Simulation summary

1. KCu2BiCl6 (space group R-3): PET-OMAD-S (machine-learned potential) formation energy from the elements -0.97 eV per atom
2. ZrAuIn (space group P-6m2): rev-vdW-DF2 (remark: doubtful: the cell's symmetry or starting geometry may have kept it from a lower structure) formation energy from the elements -0.42 eV per atom
3. Zn3PCl2I (space group Pm): PBEsol formation energy from the elements -0.73 eV per atom
4. ZrSiC2 (space group Pmn2_1): PET-MAD-S 1.6 (machine-learned potential) formation energy from the elements -0.29 eV per atom
5. Hf2S3Te (space group P3m1): rVV10 formation energy from the elements -1.45 eV per atom
6. W2Ru3Ag3 (space group Amm2): r²SCAN+SOC formation energy from the elements 0.48 eV per atom
7. MnCN2 (space group P-6m2): r²SCAN formation energy from the elements -0.33 eV per atom
8. NaYSSe (space group R3m): LDA formation energy from the elements -1.96 eV per atom